DFT results

HSE06 hybrid DFT gives the (100) surface plane of orthorhombic Ti3AuAl2 (space group Cmmm) (t_film = 7.8 Å) an electronic DOS in a window of about ±0.2 eV centered on the Fermi energy of 0.633 states/eV per atom.